First-principles data

HSE (33% exact exchange) defect energies in mass action run on SnS:Na ([Na] = 10^18.6 cm⁻³, growth temperature 290 °C, anion share 1) (remark: an upper limit) finished: log10 of the number of compensating elementary charges per cm³ = 12
HSE06 (33% exact exchange in cubic BN) defect energies in mass action run on B-doped diamond (C) grown at 1600 °C with a dopant concentration of 10^20.27 cm⁻³ (remark: an upper limit) finished: log10 of the number of compensating elementary charges per cm³ = 12